amorphous InGaZnO4 of low density (5.53 g/cm³), In atom (neighbours O at 2.09, 2.12, 2.12, 2.21 and 2.51 Å; nearest metal Ga at 3.13 Å; 2.74 Å from the defect) at interstitial H (charge +1; as a hydroxyl; nearest metals Zn at 2.5 Å, In at 2.6 Å, In at 2.6 Å, In at 2.7 Å and Ga at 2.9 Å); HSE06 on r2SCAN geometries (remark: such values missed their lab check, which had only other elements; a learned potential made the glass; the sign means little, as η is near 1); QCC C_Q for In-115 -258 MHz; asymmetry ηQ of the quadrupole coupling tensor 0.95